{"formula": "MgGa2O4", "sg": "No. 63", "xc": "r2SCAN meta-GGA", "density [g/cm^3]": 5.766, "⟨d_NN⟩ [Å]": 1.969, "a [Å]": 2.874, "b-axis length [Å]": 9.520, "lattice parameter c [Å]": 9.589, "average Ga-site bond length (6 nearest neighbors) [Å]": 1.998, "measured": "MgGa2O4 (spinel, Fd-3m): density 5.298 g/cm³ (X-ray density)"}